Simulation summary

At the rev-vdW-DF2//r²SCAN+rVV10 level, the reaction Ru(tmm)(CO)3 → Ru(tmm)(CO)2* + CO* (with further changes of bonds; Ru(tmm)(CO)3 = tricarbonyl(trimethylenemethane)ruthenium) on clean CoSi2(111) whose top three atomic planes are Si, Co and Si, in that order (supercell area of 1.10 nm²) (remark: r2SCAN+rVV10 missed its lab check on barriers; a higher saddle may lie on the way; a lower path may exist; a lower, reacted state exists; includes a rearrangement of the surface; the adsorbed molecule has a nearly broken bond) shows a ΔE‡ (from the adsorbed state) of 1.03 eV.